zinc blende carborundum, substitutional Fe impurity at the Si site (Fe_Si), charge state -1, 5 unpaired electrons, free-carrier scattering neglected, defect concentration 1 × 10²⁰ cm⁻³ by PBEsol (partly with r²SCAN force constants) + T-matrix and Boltzmann transport (remark: the same calculation in r2SCAN missed its lab check on dopants that give free carriers; the defect's scattering is probably a little low; leaves out scattering by the defect's spin or reorientation; may not be converged in the phonon mesh) → lattice thermal conductivity κ_L at 200 K 375 W/m·K, lattice thermal conductivity κ_L at 400 K 182 W/m·K, lattice thermal conductivity κ_L at 600 K 126 W/m·K